Computed values

At the r2SCAN+rVV10 level, a surface Co atom (bonded to 9 Co, and to N of the adsorbate; 0.3 Å above the adsorbate-free surface's top heavy atom) beside intact adsorbed NMe3 on clean Co(0001) (coverage 1.19 per nm²) shows a lower end of the Co–Co bond-length range of 2.49 Å, a d_max(Co–Co) of 2.57 Å and a distance from surface Co to the bonded N atom of the adsorbate of 2.19 Å.